First-principles data

- O interstitial in an amorphous In-Zn mixed oxide (In:Zn = 1:5 by moles of metal), at a site where it rests at charge 0 as a peroxide ion, with O bonded to In at 2.19 Å, Zn at 2.32 Å, and O bonded to Zn at 1.99 Å, Zn at 2.02 Å, In at 2.34 Å, Fermi level at the conduction band minimum, against ½O2: HSE06 (relaxed in HSE06) (remark: a learned potential made the glass; not checked against measurements, and a related check on crystals missed; one site in one model; includes a lasting rearrangement of the glass) formation energy in charge state 0 0.75 eV
- interstitial O in amorphous In-Ga-Zn-O with an In:Ga:Zn atomic ratio of 1:1:4, at a site where it rests at charge 0 as a peroxide ion, with O bonded to Zn at 2.00 Å, In at 2.23 Å, and O bonded to Zn at 1.97 Å, Zn at 1.98 Å, Fermi level at the conduction band minimum, against ½O2: HISS (remark: a learned potential made the glass; not checked against measurements, and a related check on crystals missed; one site in one model; includes a lasting rearrangement of the glass) formation energy in charge state -2 -2.34 eV